Q: What does r2SCAN+rVV10//rev-vdW-DF2 give for Ni(dmap)2 adsorbed on Al/Ni-terminated NiAl(110) precovered with 2.4 CH3 per nm² (1.64 nm² cell, dmap: 1-dimethylamino-2-propoxide) (remark: the same calculation in rev-vdW-DF2 missed its lab check on clean surfaces)?
A: The energy of adsorption (negative = exothermic) is -2.45 eV and the adsorption energy relative to that on the clean surface (positive = destabilized) is 0.05 eV.

Task: estimate the DFT (r2SCAN) result for the Al-terminated θ-CuAl2(110) / 3 atomic planes of N-terminated rock-salt TiN(111) / Al-terminated θ-CuAl2(110) junction (listed from the bottom up, matched at 7:19:7 surface cells, strained by up to 1.8%, each crystal's close-packed rows turned from the last one's by 10° then 10°) (remark: an idealized interface; a layer is distorted or partly rebuilt; a lower structure may exist).
Answer: interlayer spacing at the TiN/top CuAl₂ interface 0.93 Å, smallest nitrogen-aluminum distance between the TiN and the upper CuAl₂ 1.87 Å, smallest nitrogen-copper distance between the TiN and the upper CuAl₂ 1.99 Å, smallest titanium-aluminum distance between the TiN and the upper CuAl₂ 2.65 Å and smallest titanium-copper distance between the TiN and the upper CuAl₂ 2.97 Å

Q: What does PBEsol (partly with r2SCAN force constants) + T-matrix and Boltzmann transport give for Hf on the Al site (Hf(Al)) in alpha-Al₂O₃ (charge -1, no free-carrier scattering, 1e20 defects/cm³) (remark: the same calculation in r2SCAN missed its lab check on dopants that give free carriers)?
A: The average phonon-defect scattering rate at 2 THz due to the mass difference only is 4.6 ns⁻¹, the average phonon-defect scattering rate at 3 THz due to the mass difference only is 77 ns⁻¹, the average phonon-defect scattering rate at 4 THz due to the mass difference only is 510 ns⁻¹, the average phonon-defect scattering rate at 6 THz due to the mass difference only is 78 ns⁻¹, the average phonon-defect scattering rate at 8 THz due to the mass difference only is 67 ns⁻¹ and the average phonon-defect scattering rate at 12 THz due to the mass difference only is 39 ns⁻¹.

Task: estimate the transition-state theory on RPBE//r2SCAN+rVV10 result for the etch step (*N)2(*NH)SiF + HF(g) + MeOH(g) → (*N)2SiF2···*NH2 + CH3OH(g) (HF adding across the Si-N back bond (to *NH), with MeOH as the proton's relay) on NH₂/NH-terminated β-Si₃N₄(0001) (6.0 NH₂/nm², 6.0 NH/nm²) (1.50 nm² cell) (remark: r2SCAN+rVV10 missed its lab check on barriers; a higher saddle may lie on the way).
Answer: decadic logarithm of the barrier-crossing rate constant in s⁻¹ from the adsorbed state at 25 °C -11.1, decadic logarithm of the barrier-crossing rate constant in s⁻¹ from the adsorbed state at 250 °C -1.3 and decadic logarithm of the barrier-crossing rate constant in s⁻¹ from the adsorbed state at 600 °C 4.0

Q: What does DFT (r2SCAN) give for C-doped InN (P63mc, 6.25% of In sites substituted, 2.0×10²¹ cm⁻³) (periodic array of neutral dopants, at the undoped r2SCAN lattice, site symmetry m, no spin-orbit coupling) (remark: not checked against measurements; the host is distorted throughout the cell)?
A: The E_F − E_C (rigid-band approximation, undoped host at the same electron concentration) is 2.065 eV and the N(E_F) of the undoped host with rigid bands filled to the same electron concentration is 3e+21 per eV per cm³.

Q: What does optB88-vdW//rev-vdW-DF2 give for the reaction Pt(CH3)3Cp(g) + 2 HCHO(g) → Pt(s) + 4 C2H2(g) + 2 CO(g) + 5 H2(g) (remark: this method missed its lab check, putting depositions too far uphill)?
A: The electronic reaction energy ΔE_r is 9.16 eV, the Gibbs free energy of reaction at 200 °C and 1 bar partial pressure of each gas is 2.74 eV, the Gibbs free energy of reaction at 300 °C and 1 bar partial pressure of each gas is 1.65 eV and the Gibbs free energy of reaction at 400 °C and 1 bar partial pressure of each gas is 0.56 eV.

Task: estimate the G0W0@ωB97X-D3(BJ)//ωB97X-D3(BJ) result for gaseous AlOBr (name: bromooxoaluminium) (remark: not checked against measurements).
Answer: binding energy of the occupied level numbered 2 from the HOMO, degenerate sets counted once 11.3 eV, binding energy of the occupied level numbered 3 from the HOMO, degenerate sets counted once 12.7 eV, binding energy of the occupied level numbered 4 from the HOMO, degenerate sets counted once 15.0 eV, binding energy of the occupied level numbered 5 from the HOMO, degenerate sets counted once 25.6 eV and binding energy of the occupied level numbered 6 from the HOMO, degenerate sets counted once 26.6 eV

Q: What does DFT (r2SCAN) give for a Ga vacancy near the interface of HfO2 on GaN(0001) (4.2 Å into the GaN from interface 2, the N face, (000-1), of GaN against HfO2, at a site bonded to 4 N) (remark: one site in one model; shallow levels aren't counted; the defect moves or rebonds away from this site; includes a wider rearrangement of the stack)?
A: The equilibrium trap charge state with the Fermi level at E_v of GaN is 3 e and the stable charge q at the GaN conduction-band edge Fermi level position is -3 e.